DFT-r2SCAN predicts that Sr3WN4 (Pbca, no. 61) has a W 5d orbital occupancy per atom of 3.6, a VBM-referenced center of mass of the occupied W 5d partial DOS of -2.98 eV, a N 2p orbital occupancy per atom of 4.4 and a VBM-referenced center of mass of the occupied N 2p partial DOS of -1.58 eV.

r2SCAN+U gives K2U3TaO12 (C2/m, no. 12) a Ta 5d orbital occupancy per atom of 2.2, a VBM-referenced center of mass of the occupied Ta 5d partial DOS of -4.43 eV, an O 2p orbital occupancy per atom of 4.6 and a VBM-referenced center of mass of the occupied O 2p partial DOS of -2.94 eV.